Computed values

crystal & symmetry & case & method & remark & result \\
\hline
Al$_{6}$Ag$_{2}$CuCo$_{6}$ & No. 69 & - & BEEF-vdW & - & D(E) averaged from about 0.4 eV below to about 0.4 eV above E$_{F}$ 0.700 states/eV per atom; spin polarization near the Fermi level -47.63 %; highest spin moment of any atom 1.210 μ_B \\
Cu2TaNb3Sb6 & Fmm2 & - & GGA-PBEsol & - & D(E) averaged from about 0.4 eV below to about 0.4 eV above E$_{F}$ 0.561 states/eV per atom; CuNb$_{2}$Sb$_{3}$–CuTa$_{2}$Sb$_{3}$ mixing energy (P-4m2 endmembers as reference) -0.881 meV/atom \\
InCu$_{3}$O$_{6}$ & No. 12 & Ni$_\text{Cu}$ center (4-fold site), 1 of 9 replaced & r²SCAN & - & D(E) averaged from about 0.4 eV below to about 0.4 eV above E$_{F}$ 0.262 states/eV per atom; spin polarization near the Fermi level 6.82 %; M$_{tot}$ per cell 10.78 μ_B; highest spin moment of any atom 0.914 μ_B \\
Ag2GeSbS4 & Pmn21 & - & LDA & - & D(E) averaged from about 0.4 eV below to about 0.4 eV above E$_{F}$ 0.151 states/eV per atom \\
Mg3La4Ag & P4/mmm & - & HSE06 & - & D(E) averaged from about 0.4 eV below to about 0.4 eV above E$_{F}$ 0.839 states/eV per atom \\
CaRh6As4 & P-6m2 & Bi substituting for As (9-fold site), 1 in 12 & SG4 & - & D(E) averaged from about 0.4 eV below to about 0.4 eV above E$_{F}$ 0.493 states/eV per atom \\
AuCo$_{2}$Sc$_{5}$ & No. 69 & - & optPBE-vdW & - & D(E) averaged from about 0.4 eV below to about 0.4 eV above E$_{F}$ 1.113 states/eV per atom \\
Ba2Pd6SiP & R-3m & neutral Ba interstitial, 30-atom cell & HSE06 & - & D(E) averaged from about 0.4 eV below to about 0.4 eV above E$_{F}$ 0.326 states/eV per atom \\
Sc12GaAl3 & P4/mmm & neutral Sc vacancy (site 5 of 5), 32-atom cell & v2-sregTM & - & D(E) averaged from about 0.4 eV below to about 0.4 eV above E$_{F}$ 1.280 states/eV per atom \\
W$_{4}$VTiN$_{6}$ & No. 6 & O$_\text{N}$ center (site 4 of 6), 1 of 12 replaced & r²SCAN & - & D(E) averaged from about 0.4 eV below to about 0.4 eV above E$_{F}$ 0.472 states/eV per atom \\
Pd4NiCuSn2 & Pmmm & - & vdW-DF2 & - & D(E) averaged from about 0.4 eV below to about 0.4 eV above E$_{F}$ 0.400 states/eV per atom \\
MnFe2Co2 & P3m1 & - & rev-vdW-DF2 & doubtful & D(E) averaged from about 0.4 eV below to about 0.4 eV above E$_{F}$ 1.476 states/eV per atom; spin polarization near the Fermi level -24.96 %; highest spin moment of any atom 2.445 μ_B \\